Calculated properties

the aqueous cleavage of the Ge-O bond of Ge(OH)3-OGe(OH)3 (a cluster model of GeO2) by acid hydrolysis with H3O⁺, 3 further explicit waters, etchant at 1 mol/L, associative path
functional: LC-ωPBE-D3(BJ)/SMD//B3LYP-D4
remark: this method missed its lab check; probably too high, as the hydronium must stay beside the bond
Δ‡G at 25 °C (greatest increase from the reactants or any preceding local minimum): 58.8 kJ/mol
log10(k_Eyring/s⁻¹) per bond at 25 °C with 1 mol/L etchant: 2.5